## Y3C (yttrium carbide) (#71), Zr_Y (site 1 of 2), substitution level 1/27
SevenNet-0 (machine-learned potential) results
substitution energy: 0.1 eV